adsorbed COOH on Mo(110) with preadsorbed Br at 5.3 atoms/nm², cell cross-section 1.12 nm^2 by rev-vdW-DF2 (remark: the layer rearranges into a higher form than its reference, and a lower one may exist) → shortest bond from adsorbate O to surface Mo 2.16 Å, shortest bond from adsorbate C to surface Mo 2.17 Å, longest O-C bond length within the adsorbate 1.38 Å, O-H bond length within the adsorbate 0.98 Å